[PBE0@PBE] MoWTe2SSe, two-dimensional (2D) nanosheet (remark: doubtful): ionisation energy = 5.59 eV
[PBEsol] NiCo2Hf3Si3 (space group #156): second-order elastic constant C33 = 212.1 GPa, second-order elastic constant C44 = 89.22 GPa, Poisson's ratio (Voigt–Reuss–Hill average) = 0.307, longitudinal acoustic velocity (polycrystalline average) = 5.148 km s⁻¹, speed of sound (shear waves, polycrystal) = 2.719 km s⁻¹, Debye temperature derived from elastic moduli = 359.7 K
[r2SCAN] Nb3Si2 (space group #127), (100) surface, 13.4 Å thick film: density of electronic states g(E) within roughly 0.2 eV on either side of the Fermi level = 0.611 states/eV per atom
[PBEsol] BiSr2SbO2S3 (space group #8): E_form = -1.59 eV atom⁻¹
[r2SCAN] Pt2Co (space group #141), (001) surface, 17.2 Å thick film: average nearest-neighbor distance = 2.673 Å, separation of the film's two opposite outermost atomic planes = 15.43 Å, minimum interatomic distance = 2.634 Å
[vdW-DF2] Cd3MgS4 (space group #115): V/N = 26.8 A^3/atom
[HSE06] V7Sn (space group I4/mmm), Cr substituting for V (8-fold site), 1 in 28: density of electronic states g(E) within roughly 0.4 eV on either side of the Fermi level = 0.739 states/eV per atom
[PBEsol] Sr3Rh4Zn2 (space group C2/m), (110) surface, 8.0 Å film: density of electronic states g(E) within roughly 0.2 eV on either side of the Fermi level = 0.882 states/eV per atom
[WC] Ag5F4Br (space group I4/m): density of electronic states g(E) within roughly 0.2 eV on either side of the Fermi level = 0.218 states/eV per atom
[PBEsol] Pb2HgSr4 (space group #166), substitutional In on the Pb site, 1-in-8 replacement (remark: doubtful): total spin magnetic moment of the cell = 0.257 μB, maximum spin magnetic moment on a single atom = 0.046 μB
[r2SCAN+rVV10] SnPd5Si (space group #123), neutral Si vacancy, relative to the pure elements, supercell of 28 atoms: formation energy = 3.96 eV
[r2SCAN] Zr4ScN5 (space group #87), (110) surface, 10.1 Å thick film: density of electronic states g(E) within roughly 0.2 eV on either side of the Fermi level = 0.345 states/eV per atom
[OFR2] V3ZrC4 (space group #166), neutral vanadium vacancy (site 1 of 2), 32-atom host supercell: density of electronic states g(E) within roughly 0.4 eV on either side of the Fermi level = 0.435 states/eV per atom
[PBEsol] In8P5As3 (space group #156), neutral In vacancy (site 2 of 8), relative to the pure elements, supercell of 48 atoms: formation energy = 3.28 eV
[SG4] Ga2Mo2C (space group #194), substitutional Ir on the Mo site, 1-in-16 replacement (remark: doubtful: it includes the strain energy of another functional's geometry): substitution energy = 1.21 eV
[r2SCAN] Cu2MgO4 (space group #74) (remark: doubtful): density of electronic states g(E) within roughly 0.4 eV on either side of the Fermi level = 0.461 states/eV per atom, maximum spin magnetic moment on a single atom = 0.682 μB, electron spin polarization in an energy window around E_F = -62.05 %
[r2SCAN+D4] AlSiO3 (space group P-31m), (10-10) surface, 12.3 Å film: ionisation energy = 6.09 eV
[HSE06] TaIr5 (space group Cmmm), (100) surface, 3.9 Å film (remark: doubtful: it includes the strain energy of another functional's geometry): surface energy per unit area = 3.46 J m⁻²
[PBEsol] Ni3Pt4Fe (space group #139), (100) surface, 3.8 Å thick film: surface energy per unit area = 2.48 J m⁻²
[r2SCAN] Al6Co3RhRu2 (space group #1), substitutional Ga on the Co site (site 1 of 3), 1-in-9 replacement (remark: doubtful): a-axis lattice constant = 2.979 Å, lattice parameter b = 6.484 Å, lattice parameter c = 8.208 Å, mean distance between the dopant and its 14 nearest neighbours = 2.747 Å
[r2SCAN+D3(BJ)] In4Se3S (space group #10): E_form = -0.69 eV atom⁻¹
[HSE06] InHg2Se (space group #12), (010) surface, 10.2 Å thick film: CBM depth below vacuum = 4.35 eV
[TPSS] Co7Ru5 (space group #156): density of electronic states g(E) within roughly 0.4 eV on either side of the Fermi level = 1.076 states/eV per atom, electron spin polarization in an energy window around E_F = -25.96 %, maximum spin magnetic moment on a single atom = 1.822 μB
[LDA] Ag6YMg (space group #12) (remark: doubtful: it includes the strain energy of another functional's geometry): E_form = -0.22 eV atom⁻¹
[r2SCAN] Sc5In3N8 (space group Cmmm), neutral N vacancy (next to 1 In and 5 Sc), 32-atom cell: average outward displacement of the defect's nearest neighbors = 0.053 Å, max. displacement of host atoms = 0.319 Å
[HSE06] SrIn2Bi (space group Pmmn), (100) surface, 9.7 Å film (remark: doubtful: it includes the strain energy of another functional's geometry): surface energy per unit area = 0.39 J m⁻²
[r2SCAN] Al2Ru3Mo (space group #123), (110) surface, 8.4 Å thick film: density of electronic states g(E) within roughly 0.2 eV on either side of the Fermi level = 0.582 states/eV per atom
[r2SCAN+D4] Rb2As3 (space group Fmmm), neutral O interstitial, 30-atom cell, Rb-rich: formation energy = -2.01 eV
[TASK] Mg2OS (space group #59), substitutional As on the S site, 1-in-8 replacement: total spin magnetic moment of the cell = 0.986 μB, maximum spin magnetic moment on a single atom = 0.342 μB
[BEEF-vdW] Ag2ThBa2Se5 (space group #12), substitutional Rb on the Ba site, 1-in-6 replacement: calculated widest DOS gap near the Fermi level E_F = 1.340 eV, calculated highest occupied to lowest unoccupied eigenvalue gap = 0.000 eV
[rVV10] Nb2TaHfS8 (space group #12), two-dimensional (2D) nanosheet, layer count 2: E_vac − E_F = 5.66 eV
[optB88-vdW] FeY6Sb2 (space group #189), substitutional Pb on the Sb site, 1-in-6 replacement: density of electronic states g(E) within roughly 0.4 eV on either side of the Fermi level = 1.062 states/eV per atom, electron spin polarization in an energy window around E_F = 4.58 %, total spin magnetic moment of the cell = 0.792 μB, maximum spin magnetic moment on a single atom = 1.221 μB